DFT results

Within DFT (r2SCAN), YScGa4N6 [Cm, no. 8] ((100) biaxial strain, ε = -1.6%) is found to have a m_e* of 0.71 m_e.
Within DFT (LDA), MoSeTe [P63mc] is found to have a m_e* of 0.53 m_e.
2H-CuGaO2 [P63/mmc] (+3% biaxial strain in the (0001) plane) was studied in DFT-PBEsol, where its m_e* equals 0.45 m_e.
proustite silver orthothioarsenite (+3% [0001] uniaxial strain, lateral dimensions fixed) was studied in DFT (LDA), where its m_e* equals 0.45 m_e.
Li2NbBiO6 [R3, no. 146] ((0001) biaxial strain, ε = +1.5%) was studied in optB88-vdW, where its m_e* equals 0.65 m_e.
Within DFT-PBE, WMoS2Se2 [Cm, no. 8] (+3.6% strain applied along the [001] axis) (remark: doubtful) is found to have a m_e* of 0.70 m_e.
Within DFT-PBE, BiNbCl8 [C2/m] (remark: doubtful) is found to have a m_e* of 0.70 m_e.
Within DFT-PBEsol, SrFBr [P4/nmm, no. 129] (same cell size and shape as SrFCl) is found to have a m_e* of 0.46 m_e.
GaAlBN3 [P3m1, no. 156] was studied in rev-vdW-DF2, where its m_e* equals 0.85 m_e.
Within revPBE, Lu3AsSe3 [R3m, no. 160] is found to have a m_e* of 0.54 m_e.
Within PBEsol+U, CdZn5S5Se [P3m1] is found to have a m_e* of 0.15 m_e.
HfGeO4 [P-4m2] was studied in revPBE, where its m_e* equals 0.26 m_e.
GaAl6PAs6 [Imm2, no. 44] (under +4.5% shear between [010] and [100]) was studied in LAK, where its m_e* equals 0.40 m_e.
SnSi3O8 [Immm, no. 71] was studied in r2SCAN+rVV10, where its m_e* equals 0.35 m_e.
Within optB88-vdW, C40 chromium disilicide (+1.2% strain applied along the [0001] axis) is found to have a m_e* of 0.86 m_e. In the lab, unstrained CrSi2 (C40, P6222) shows an electron mass of 7 m_e (density-of-states, approximate).
In2Ga2P3As [Pm, no. 6] was studied in DFT-PBEsol, where its m_e* equals 0.06 m_e.
ScIn4GaN6 [C2/m, no. 12] ((001) biaxial strain, ε = -0.8%) was studied in DFT-PBEsol, where its m_e* equals 0.11 m_e.
AgSrLaTeO6 [F-43m, no. 216] was studied in DFT (r2SCAN), where its m_e* equals 0.42 m_e.
YSc4InN6 [C2/m, no. 12] was studied in DFT (r2SCAN) (remark: doubtful), where its m_e* equals 0.40 m_e.
MgZnSSe [P3m1, no. 156] (at 3 GPa) was studied in DFT-PBEsol, where its m_e* equals 0.18 m_e.
zeta-diniobium pentoxide (-1.6% strain applied along the [010] axis) was studied in DFT (r2SCAN), where its m_e* equals 1.23 m_e. As measured, Nb2O5 (α) has an electron mass of 4 m_e (oxygen-deficient, n-type, Seebeck effect).
InAl4Sb5 [R3m, no. 160] (at 2 GPa) was studied in r2SCAN+rVV10 (remark: doubtful), where its m_e* equals 0.31 m_e.
AgBiI4 [Imma] was studied in vdW-DF, where its m_e* equals 0.44 m_e.
zinc aluminum selenide [I-42m, no. 121] was studied in DFT-PBE, where its m_e* equals 0.18 m_e.
BaCaTi2O6 [P4mm, no. 99] was studied in PBEsol+U (remark: doubtful), where its m_e* equals 0.77 m_e.
Li4YTaO6 [C2, no. 5] was studied in DFT (r2SCAN), where its m_e* equals 0.88 m_e.
Lu2Ge2O5 [P-3m1, no. 164] was studied in DFT (r2SCAN), where its m_e* equals 0.44 m_e.
GeSi7C8 [P3m1, no. 156] (-1% strain applied along the [0001] axis) was studied in r2SCAN+rVV10, where its m_e* equals 0.35 m_e.
Within DFT-PBE, MgBiSbSe4 [C2/m, no. 12] (+1% strain applied along the [100] axis) (remark: doubtful: the differences between the cells may be largely numerical noise or rounding) is found to have a m_e* of 0.28 m_e.
Within DFT-PBE, lead zirconate titanate 50/50 [R3m, no. 160] ((0001) biaxial strain, ε = -1%) is found to have a m_e* of 1.35 m_e.
Within PBE+D4, Bi2Sb2Se3Te3 [R3m] (-2% biaxial strain in the (0001) plane) (remark: doubtful: the gap is so narrow that the bands may be inverted) is found to have a m_e* of 0.27 m_e.
Within PBEsol+D3, CaCd2As2 [P-3m1, no. 164] ((0001) biaxial strain, ε = -1%) is found to have a m_e* of 0.05 m_e.